Relaxed structures from a DFT study of these cases, among others:
- the reaction 1/2 O2(g) → O(surface) on initially bare Ag(111), after adsorbing 1.2 O per nm²
- the reaction O(g) → O(surface) on initially bare Ag(111), after adsorbing 1.2 O per nm²
- the reaction H2O(g) → O(surface) + H2(g) on initially bare Ag(111), after adsorbing 1.2 O per nm²
- the removal of one surface atom as Ag(g) on initially bare Ag(111), after adsorbing 1.2 O per nm²
- the removal of one surface atom as AgO(g) on initially bare Ag(111), after adsorbing 1.2 O per nm²
- the removal of one surface atom as Ag(g) on bare Ag(111)
- the reaction 1/2 O2(g) → O(surface) on initially bare Ag(111), after adsorbing 3.5 O per nm²
- the reaction O(g) → O(surface) on initially bare Ag(111), after adsorbing 3.5 O per nm²

They can include metastable forms and reference structures, such as a clean host or a free molecule. Learned potentials proposed many of the starting structures, and made any amorphous part.

The surface at one coverage (Ag60O), relaxed in r2SCAN+rVV10 with the first 24 atoms held:
61
Lattice="9.9855 0 0 -4.9928 8.6477 0 0 0 29" pbc="T T F"
Ag 3.329 0 2
Ag 8.321 0 2
Ag 0.832 1.441 2
Ag 5.825 1.441 2
Ag -1.664 2.883 2
Ag 3.329 2.883 2
Ag 0.832 4.324 2
Ag 5.825 4.324 2
Ag -1.664 5.765 2
Ag 3.329 5.765 2
Ag -4.161 7.206 2
Ag 0.832 7.206 2
Ag 1.664 0 4.354
Ag 6.657 0 4.354
Ag -0.832 1.441 4.354
Ag 4.161 1.441 4.354
Ag 1.664 2.883 4.354
Ag 6.657 2.883 4.354
Ag -0.832 4.324 4.354
Ag 4.161 4.324 4.354
Ag -3.329 5.765 4.354
Ag 1.664 5.765 4.354
Ag -0.832 7.206 4.354
Ag 4.161 7.206 4.354
Ag 2.487 1.429 6.689
Ag 7.486 1.429 6.688
Ag -0.006 2.868 6.689
Ag 4.985 2.874 6.692
Ag 2.494 4.321 6.697
Ag 7.488 4.306 6.697
Ag -0.004 5.755 6.692
Ag 4.987 5.759 6.69
Ag -2.506 7.198 6.688
Ag 2.494 7.199 6.69
Ag -0.015 8.638 6.698
Ag 4.986 8.637 6.697
Ag 0.814 1.412 9.05
Ag 5.824 1.421 9.012
Ag 8.316 2.849 9.048
Ag 3.311 2.854 9.012
Ag 0.815 4.295 9.012
Ag 5.807 4.314 9.012
Ag -1.682 5.755 9.012
Ag 3.323 5.757 9.047
Ag 0.831 7.186 9.012
Ag -1.693 8.627 9.048
Ag 3.327 8.628 9.05
Ag 5.807 7.196 9.05
Ag 1.658 2.874 11.35
Ag 6.65 5.733 11.348
Ag 1.637 8.627 11.348
Ag 4.179 1.428 11.354
Ag 9.079 1.529 11.428
Ag 6.622 2.885 11.352
Ag -0.855 4.335 11.354
Ag 4.139 4.272 11.355
Ag 1.627 5.722 11.356
Ag 4.084 7.077 11.427
Ag -0.815 7.18 11.352
Ag -3.218 8.629 11.43
O 4.977 8.624 12.564

The surface at one coverage (Ag60O3), relaxed in r2SCAN+rVV10 with the first 24 atoms held:
63
Lattice="9.9855 0 0 -4.9928 8.6477 0 0 0 29" pbc="T T F"
Ag 3.329 0 2
Ag 8.321 0 2
Ag 0.832 1.441 2
Ag 5.825 1.441 2
Ag -1.664 2.883 2
Ag 3.329 2.883 2
Ag 0.832 4.324 2
Ag 5.825 4.324 2
Ag -1.664 5.765 2
Ag 3.329 5.765 2
Ag -4.161 7.206 2
Ag 0.832 7.206 2
Ag 1.664 0 4.354
Ag 6.657 0 4.354
Ag -0.832 1.441 4.354
Ag 4.161 1.441 4.354
Ag 1.664 2.883 4.354
Ag 6.657 2.883 4.354
Ag -0.832 4.324 4.354
Ag 4.161 4.324 4.354
Ag -3.329 5.765 4.354
Ag 1.664 5.765 4.354
Ag -0.832 7.206 4.354
Ag 4.161 7.206 4.354
Ag 2.495 1.439 6.696
Ag 7.488 1.424 6.695
Ag -0.005 2.874 6.696
Ag 4.978 2.873 6.696
Ag 2.495 4.307 6.695
Ag 7.487 4.322 6.696
Ag -0.015 5.756 6.696
Ag 4.987 5.756 6.696
Ag -2.497 7.189 6.695
Ag 2.495 7.204 6.696
Ag -0.005 8.639 6.696
Ag 4.978 8.638 6.695
Ag 0.82 1.429 9.022
Ag 5.813 1.422 9.023
Ag 8.315 2.867 9.022
Ag 0.82 4.304 9.023
Ag 5.813 4.311 9.023
Ag 3.322 5.749 9.022
Ag 0.82 7.194 9.023
Ag 5.813 7.187 9.022
Ag -1.67 8.632 9.022
Ag 3.318 2.865 9.089
Ag -1.675 5.748 9.09
Ag 3.318 8.631 9.089
Ag 6.647 2.867 11.3
Ag 1.655 5.75 11.3
Ag -3.338 8.632 11.299
Ag 9.106 1.36 11.413
Ag 4.113 1.489 11.416
Ag 1.728 2.866 11.417
Ag 4.113 4.243 11.414
Ag -0.88 4.372 11.416
Ag -3.265 5.749 11.417
Ag -0.88 7.126 11.414
Ag 4.113 7.255 11.415
Ag 1.729 8.631 11.416
O -0.012 2.865 12.598
O 4.981 5.748 12.598
O -0.01 8.631 12.598

The surface at one coverage (Ag60O4), relaxed in r2SCAN+rVV10 with the first 24 atoms held:
64
Lattice="9.9855 0 0 -4.9928 8.6477 0 0 0 29" pbc="T T F"
Ag 3.329 0 2
Ag 8.321 0 2
Ag 0.832 1.441 2
Ag 5.825 1.441 2
Ag -1.664 2.883 2
Ag 3.329 2.883 2
Ag 0.832 4.324 2
Ag 5.825 4.324 2
Ag -1.664 5.765 2
Ag 3.329 5.765 2
Ag -4.161 7.206 2
Ag 0.832 7.206 2
Ag 1.664 0 4.354
Ag 6.657 0 4.354
Ag -0.832 1.441 4.354
Ag 4.161 1.441 4.354
Ag 1.664 2.883 4.354
Ag 6.657 2.883 4.354
Ag -0.832 4.324 4.354
Ag 4.161 4.324 4.354
Ag -3.329 5.765 4.354
Ag 1.664 5.765 4.354
Ag -0.832 7.206 4.354
Ag 4.161 7.206 4.354
Ag 4.989 0.001 6.693
Ag 2.496 1.44 6.709
Ag 7.475 1.429 6.692
Ag 0.003 2.879 6.693
Ag 4.996 2.868 6.694
Ag 2.482 4.319 6.694
Ag 7.488 4.309 6.708
Ag -0.003 5.746 6.692
Ag 4.982 5.746 6.688
Ag -2.493 7.198 6.687
Ag 2.484 7.197 6.708
Ag 4.984 8.646 6.687
Ag 8.33 2.838 9.029
Ag 3.337 2.897 9.031
Ag -1.688 5.736 9.05
Ag 0.789 7.191 9.028
Ag 5.816 7.191 8.951
Ag 3.315 8.612 9.049
Ag 3.304 0 9.052
Ag 0.845 1.419 9.051
Ag 5.815 1.425 9.073
Ag 0.823 4.307 9.073
Ag 5.837 4.316 9.051
Ag 3.315 5.771 9.051
O 5.815 7.195 11.196
Ag 9.174 1.375 11.338
Ag 4.181 4.359 11.339
Ag -0.899 7.191 11.339
Ag 6.576 0.034 11.382
Ag 4.229 1.463 11.383
Ag 6.641 2.78 11.38
Ag 1.648 2.953 11.384
Ag -0.763 4.271 11.382
Ag 1.583 5.701 11.381
Ag 1.751 0.152 12.042
Ag 6.743 5.585 12.033
Ag 3.959 7.191 12.037
O 2.679 1.757 12.813
O 7.669 3.98 12.807
O 2.106 7.191 12.809

The surface at one coverage (Ag60O6), relaxed in r2SCAN+rVV10 with the first 24 atoms held:
66
Lattice="9.9855 0 0 -4.9928 8.6477 0 0 0 29" pbc="T T F"
Ag 3.329 0 2
Ag 8.321 0 2
Ag 0.832 1.441 2
Ag 5.825 1.441 2
Ag -1.664 2.883 2
Ag 3.329 2.883 2
Ag 0.832 4.324 2
Ag 5.825 4.324 2
Ag -1.664 5.765 2
Ag 3.329 5.765 2
Ag -4.161 7.206 2
Ag 0.832 7.206 2
Ag 1.664 0 4.354
Ag 6.657 0 4.354
Ag -0.832 1.441 4.354
Ag 4.161 1.441 4.354
Ag 1.664 2.883 4.354
Ag 6.657 2.883 4.354
Ag -0.832 4.324 4.354
Ag 4.161 4.324 4.354
Ag -3.329 5.765 4.354
Ag 1.664 5.765 4.354
Ag -0.832 7.206 4.354
Ag 4.161 7.206 4.354
Ag 4.994 0.002 6.729
Ag 2.475 1.433 6.693
Ag 7.5 1.449 6.725
Ag 0.002 2.899 6.734
Ag 4.993 2.863 6.674
Ag -2.469 4.308 6.714
Ag 2.487 4.325 6.679
Ag 0.01 5.776 6.73
Ag 4.971 5.752 6.656
Ag -2.485 7.194 6.68
Ag 2.488 7.22 6.725
Ag 4.984 8.64 6.691
Ag 0.822 1.399 9.001
Ag 5.849 1.442 9.044
Ag 3.33 2.889 8.973
Ag 5.822 4.3 8.961
Ag 5.811 7.153 8.966
Ag -1.687 8.636 9.019
Ag 8.291 2.889 9.129
Ag 0.863 4.386 9.087
Ag -1.626 5.761 9.086
Ag 3.317 5.797 9.054
Ag 3.341 8.622 9.084
Ag 0.82 7.259 9.153
O -0.405 2.069 10.85
O 2.353 0.478 11.207
Ag 6.553 5.672 11.201
O 6.297 1.95 11.315
Ag 1.744 2.837 11.319
Ag 4.063 4.322 11.268
Ag 4.241 1.482 11.442
Ag 1.708 5.818 11.46
Ag -4.677 8.32 11.494
Ag -0.726 4.08 11.564
Ag 7.362 0.229 11.729
Ag -1.347 7.445 11.651
O 3.508 7.188 12.098
O -0.282 5.928 12.629
Ag 6.191 3.355 12.829
Ag 4.768 6.073 13.309
Ag -2.066 5.478 13.624
O 6.08 4.829 14.286

The surface at one coverage (Ag60O9), relaxed in r2SCAN+rVV10 with the first 24 atoms held:
69
Lattice="9.9855 0 0 -4.9928 8.6477 0 0 0 29" pbc="T T F"
Ag 3.329 0 2
Ag 8.321 0 2
Ag 0.832 1.441 2
Ag 5.825 1.441 2
Ag -1.664 2.883 2
Ag 3.329 2.883 2
Ag 0.832 4.324 2
Ag 5.825 4.324 2
Ag -1.664 5.765 2
Ag 3.329 5.765 2
Ag -4.161 7.206 2
Ag 0.832 7.206 2
Ag 1.664 0 4.354
Ag 6.657 0 4.354
Ag -0.832 1.441 4.354
Ag 4.161 1.441 4.354
Ag 1.664 2.883 4.354
Ag 6.657 2.883 4.354
Ag -0.832 4.324 4.354
Ag 4.161 4.324 4.354
Ag -3.329 5.765 4.354
Ag 1.664 5.765 4.354
Ag -0.832 7.206 4.354
Ag 4.161 7.206 4.354
Ag 2.501 1.431 6.684
Ag 7.474 1.435 6.704
Ag 0.012 2.905 6.687
Ag 5.013 2.893 6.684
Ag -2.502 4.34 6.688
Ag 2.491 4.324 6.691
Ag -0.005 5.77 6.718
Ag 4.998 5.761 6.722
Ag -2.493 7.207 6.739
Ag 2.483 7.215 6.696
Ag -0.014 8.639 6.738
Ag 4.988 8.623 6.689
Ag 0.829 1.468 8.946
Ag 8.262 2.884 8.948
Ag 8.24 0.01 9.036
Ag 3.341 2.932 8.964
Ag 3.409 5.753 9
Ag 5.853 1.451 9.068
Ag 0.874 4.288 9.096
Ag 5.812 4.303 9.073
Ag -1.634 5.779 9.06
Ag 5.838 7.175 9.101
Ag 0.8 7.27 9.081
Ag -1.726 8.575 9.078
O 9.879 0.127 10.535
O 4.107 1.439 10.486
O 1.837 5.957 10.475
O -1.236 4.232 10.729
O -2.223 7.382 11.186
Ag 2.181 2.051 11.333
O 5.599 3.87 11.348
Ag -0.759 2.095 11.402
Ag 6.74 5.588 11.469
Ag 4.122 6.872 11.514
Ag -0.248 7.941 11.787
Ag 6.283 1.936 11.891
Ag 0.473 4.537 11.915
Ag 3.779 4.204 12.282
Ag -3.455 8.319 12.608
O 6.547 0.017 12.788
Ag 1.9 6.599 13.144
Ag 8.504 0.333 13.384
O 2.03 4.477 13.411
Ag 1.137 2.558 13.752
O 0.423 0.657 14.053

The surface at one coverage (Ag60O12), relaxed in r2SCAN+rVV10 with the first 24 atoms held:
72
Lattice="9.9855 0 0 -4.9928 8.6477 0 0 0 29" pbc="T T F"
Ag 3.329 0 2
Ag 8.321 0 2
Ag 0.832 1.441 2
Ag 5.825 1.441 2
Ag -1.664 2.883 2
Ag 3.329 2.883 2
Ag 0.832 4.324 2
Ag 5.825 4.324 2
Ag -1.664 5.765 2
Ag 3.329 5.765 2
Ag -4.161 7.206 2
Ag 0.832 7.206 2
Ag 1.664 0 4.354
Ag 6.657 0 4.354
Ag -0.832 1.441 4.354
Ag 4.161 1.441 4.354
Ag 1.664 2.883 4.354
Ag 6.657 2.883 4.354
Ag -0.832 4.324 4.354
Ag 4.161 4.324 4.354
Ag -3.329 5.765 4.354
Ag 1.664 5.765 4.354
Ag -0.832 7.206 4.354
Ag 4.161 7.206 4.354
Ag 2.45 7.19 6.644
Ag 4.984 8.635 6.613
Ag 4.98 0.029 6.69
Ag 2.583 1.436 6.666
Ag 7.524 1.438 6.724
Ag 0.048 2.874 6.703
Ag 5.045 2.864 6.723
Ag 2.527 4.299 6.67
Ag -2.452 4.35 6.669
Ag -0.036 5.778 6.674
Ag 4.96 5.757 6.69
Ag -2.558 7.232 6.673
O 1.6 2.549 8.447
O 6.3 3.772 8.494
O 1.153 7.728 8.516
O 8.98 0.883 8.652
O -0.785 5.185 8.824
O 3.536 5.209 8.783
Ag 1.455 0.294 9.016
Ag 3.929 7.37 8.999
Ag -1.399 3.043 9.138
Ag 1.369 5.127 9.124
Ag 6.444 5.924 9.098
Ag -1.192 7.469 9.081
Ag 6.015 1.228 9.259
Ag 3.84 2.938 9.316
Ag 1.257 2.727 10.588
Ag 1.264 7.432 10.654
Ag 8.761 0.843 10.79
Ag 6.214 3.467 10.852
Ag -1.242 5.231 10.931
Ag 3.937 5.395 10.897
Ag 3.613 0.747 10.969
Ag -3.69 7.498 11.294
Ag 6.023 1.108 12.298
Ag 3.906 3.046 12.416
O 1.551 3.138 12.638
Ag 1.266 5.204 12.586
O 1.1 7.298 12.743
O 8.26 0.875 12.811
Ag -1.602 2.95 12.786
Ag 3.764 7.469 12.884
Ag 1.723 1.126 13.048
O -1.661 5.007 12.973
Ag 6.266 5.225 12.985
O 4.202 5.385 12.991
Ag -0.957 7.539 13
O -2.983 7.784 13.348

The surface at one coverage (Ag60O18), relaxed in r2SCAN+rVV10 with the first 24 atoms held:
78
Lattice="9.9855 0 0 -4.9928 8.6477 0 0 0 29" pbc="T T F"
Ag 3.329 0 2
Ag 8.321 0 2
Ag 0.832 1.441 2
Ag 5.825 1.441 2
Ag -1.664 2.883 2
Ag 3.329 2.883 2
Ag 0.832 4.324 2
Ag 5.825 4.324 2
Ag -1.664 5.765 2
Ag 3.329 5.765 2
Ag -4.161 7.206 2
Ag 0.832 7.206 2
Ag 1.664 0 4.354
Ag 6.657 0 4.354
Ag -0.832 1.441 4.354
Ag 4.161 1.441 4.354
Ag 1.664 2.883 4.354
Ag 6.657 2.883 4.354
Ag -0.832 4.324 4.354
Ag 4.161 4.324 4.354
Ag -3.329 5.765 4.354
Ag 1.664 5.765 4.354
Ag -0.832 7.206 4.354
Ag 4.161 7.206 4.354
O -2.109 8.006 6.136
O 0.515 6.602 6.179
Ag -0.028 2.908 6.618
Ag 5.029 5.722 6.648
Ag 7.447 1.433 6.669
Ag 2.595 1.601 6.661
Ag -2.457 4.337 6.658
Ag 2.535 4.363 6.734
Ag 2.594 7.213 6.744
Ag 4.945 8.529 6.733
Ag 5.054 2.93 6.766
Ag 4.99 0.091 6.866
Ag -0.109 5.441 7.773
Ag -2.754 6.954 7.806
O 0.871 1.392 8.047
Ag 8.881 1.584 9.004
O 3.735 3.817 9.114
O 1.752 6.307 9.139
Ag 3.968 1.714 9.19
Ag 3.89 6.296 9.216
Ag 1.627 8.414 9.248
O 6.704 1.915 9.27
Ag 1.564 3.646 9.314
O -0.626 4.037 9.293
Ag 6.523 4.049 9.298
O -1.163 8.217 9.336
O 6.02 6.136 9.396
Ag 1.649 0.181 9.908
Ag -1.26 6.065 10.291
O 0.064 1.229 10.968
Ag 4.247 3.984 11.192
Ag 1.468 6.141 11.245
Ag 3.72 8.128 11.305
Ag 6.681 1.788 11.373
Ag -0.615 3.633 11.399
Ag -0.911 8.593 11.433
Ag 6.217 6.501 11.468
Ag 1.974 2.25 11.645
O 4.985 4.08 13.21
Ag 7.166 3.962 13.304
O 0.801 6.205 13.281
Ag -1.375 6.322 13.271
Ag 4.131 5.999 13.434
O 6.514 1.61 13.49
O -0.75 3.424 13.483
O -3.445 6.854 13.48
O 4.295 0.042 13.563
Ag 9.04 1.318 13.566
Ag 4.498 2.106 13.619
Ag 1.578 4.264 13.605
O 3.317 7.932 13.573
Ag 1.307 8.192 13.561
Ag 1.767 0.294 13.693
O 2.48 2.344 13.829

The surface at one coverage (Ag60O18), relaxed in r2SCAN+rVV10 with the first 24 atoms held:
78
Lattice="9.9855 0 0 -4.9928 8.6477 0 0 0 29" pbc="T T F"
Ag 3.329 0 2
Ag 8.321 0 2
Ag 0.832 1.441 2
Ag 5.825 1.441 2
Ag -1.664 2.883 2
Ag 3.329 2.883 2
Ag 0.832 4.324 2
Ag 5.825 4.324 2
Ag -1.664 5.765 2
Ag 3.329 5.765 2
Ag -4.161 7.206 2
Ag 0.832 7.206 2
Ag 1.664 0 4.354
Ag 6.657 0 4.354
Ag -0.832 1.441 4.354
Ag 4.161 1.441 4.354
Ag 1.664 2.883 4.354
Ag 6.657 2.883 4.354
Ag -0.832 4.324 4.354
Ag 4.161 4.324 4.354
Ag -3.329 5.765 4.354
Ag 1.664 5.765 4.354
Ag -0.832 7.206 4.354
Ag 4.161 7.206 4.354
O 9.161 0.004 6.131
Ag 2.569 1.393 6.61
Ag 7.422 1.479 6.623
Ag 2.453 4.29 6.605
Ag 5.011 0.013 6.692
Ag 7.441 4.398 6.676
Ag -0.024 5.682 6.676
Ag 5.04 5.831 6.654
Ag -2.467 7.182 6.666
Ag -0.086 2.911 6.838
Ag 4.968 2.865 6.811
Ag 2.537 7.229 6.806
Ag -4.49 8.607 7.922
O 0.803 7.05 8.165
O 1.427 2.161 8.277
O 7.839 2.97 8.291
O 3.981 4.639 8.296
O 4.847 1.507 8.994
O -2.969 6.981 8.992
Ag -1.528 8.536 9.091
Ag 6.837 0.755 9.227
Ag 3.941 6.587 9.213
Ag 6.017 3.871 9.294
Ag 2.115 4.366 9.387
Ag -1.437 5.555 9.356
O 8.816 0.068 9.528
O 0.067 4.248 10.005
Ag 1.567 1.645 10.294
Ag -1.236 2.454 10.334
Ag 1.016 7.054 10.333
Ag 4.85 1.202 11.135
O 4.721 4.572 11.113
Ag -3.47 6.329 11.137
Ag 4.686 8.441 11.42
Ag 3.165 3.285 11.924
Ag 0.463 4.793 11.93
Ag 3.299 6.052 11.911
Ag 6.344 3.635 12.11
O 1.836 1.639 12.445
O 1.891 7.638 12.353
Ag 7.363 1.005 12.646
Ag -0.108 2.27 12.954
O -4.193 7.654 13.048
O 4.525 0.584 13.195
Ag -2.428 8.562 13.245
O 7.91 2.908 13.39
Ag 0.265 7.315 13.516
Ag -1.929 4.999 13.804
O 0.699 5.383 13.901
Ag 5.299 5.876 14.01
Ag 4.661 2.447 14.162
O -1.596 7.007 14.234
Ag 2.619 4.813 14.389
O 4.494 4.286 15.033

The surface at one coverage (Ag60O24), relaxed in r2SCAN+rVV10 with the first 24 atoms held:
84
Lattice="9.9855 0 0 -4.9928 8.6477 0 0 0 29" pbc="T T F"
Ag 3.329 0 2
Ag 8.321 0 2
Ag 0.832 1.441 2
Ag 5.825 1.441 2
Ag -1.664 2.883 2
Ag 3.329 2.883 2
Ag 0.832 4.324 2
Ag 5.825 4.324 2
Ag -1.664 5.765 2
Ag 3.329 5.765 2
Ag -4.161 7.206 2
Ag 0.832 7.206 2
Ag 1.664 0 4.354
Ag 6.657 0 4.354
Ag -0.832 1.441 4.354
Ag 4.161 1.441 4.354
Ag 1.664 2.883 4.354
Ag 6.657 2.883 4.354
Ag -0.832 4.324 4.354
Ag 4.161 4.324 4.354
Ag -3.329 5.765 4.354
Ag 1.664 5.765 4.354
Ag -0.832 7.206 4.354
Ag 4.161 7.206 4.354
O 2.524 7.103 5.847
O 7.539 1.461 5.93
O -1.706 5.789 5.932
O 3.31 0.251 6.044
O 0.413 3.3 6.074
O 5.418 4.015 6.228
Ag 7.851 3.603 6.721
Ag 5.609 0.838 6.814
Ag 0.305 1.318 6.79
Ag 5.504 6.019 6.926
Ag 2.705 5.331 6.955
Ag 3.075 2.082 7.133
Ag -0.02 6.326 7.136
O 5.123 8.002 7.533
Ag -2.209 7.927 7.867
Ag 3.066 7.975 8.082
Ag 5.424 3.402 8.348
O 2.789 3.788 8.344
Ag 0.699 3.676 8.535
O 1.042 7.591 8.562
O -1.326 3.252 8.771
Ag -2.006 5.119 9.283
Ag 0.437 0.248 9.431
Ag 5.42 0.67 9.595
O -2.65 7.04 9.75
Ag 7.991 1.911 10.166
Ag 3.275 4.703 10.194
Ag 0.591 6.378 10.203
O 5.06 2.6 10.379
Ag 3.088 1.894 10.732
Ag 5.788 6.082 10.818
O 1.032 1.554 10.934
O 7.197 0.425 11.411
Ag 0.442 3.502 11.38
Ag 3.378 7.367 11.564
Ag -1.922 7.635 11.643
O -0.189 5.434 11.878
O 4.185 5.452 11.952
Ag -2.186 4.372 12.134
Ag 5.421 2.721 12.488
Ag 0.66 0.439 12.628
Ag 0.599 8.097 12.689
Ag 1.876 5.502 12.928
Ag 7.981 1.444 13.072
O -1.53 8.084 13.683
Ag 3.061 1.494 13.757
O 2.406 3.459 13.85
Ag 0.44 3.05 14.331
O -4.514 8.039 14.348
Ag -2.986 6.778 14.38
Ag 4.011 4.591 14.52
O -1.572 5.335 14.515
O 5.52 2.576 14.666
Ag 3.531 7.47 14.713
O 8.519 2.43 14.792
Ag 7.104 3.831 14.888
Ag 0.189 6.24 14.973
Ag 6.075 0.638 15.14
O 5.811 5.349 15.148
O 1.71 7.392 15.635
